Computed values

Crystal & Symmetry & Functional & Result \\
\hline
monoclinic Al6 C5 Mn1 & P2/c, No. 13 & Meep, on r²SCAN with the gap of HSE06 & wire-grid PER at 248 nm 32.2 dB; 248 nm transmittance as a wire-grid polarizer 33 % \\
trigonal Li1 Mg1 P1 S1 Zn1 & P3m1, No. 156 & GGA-PBEsol & net magnetic moment μ 0.0 μ_B/atom \\